Computed values

With r²SCAN, we obtain for NiRhGa₂ (#123) a mean interband ε2 from 800 to 2500 nm of 16. With r²SCAN+rVV10, we obtain for K2TlNbBr8 (P-1) a mean Bader charge (K) of 0.85 e, a mean Bader charge (Tl) of 0.70 e, a mean Bader charge (Nb) of 2.16 e and a mean Bader charge (Br) of -0.57 e. Calculations on Ti₂TeS₂ (#11) with r²SCAN yield a bulk modulus of 48 GPa. Calculations on Y₃As₂Te (#164) with r²SCAN+rVV10 yield a bulk modulus of 78 GPa.